Q: What does r2SCAN give for C$_\text{N}$ in 2H-aluminium nitride?
A: The width of the defect's emission band at half its height, at 300 K is 0.56 eV and the defect's Huang-Rhys factor is 7.7.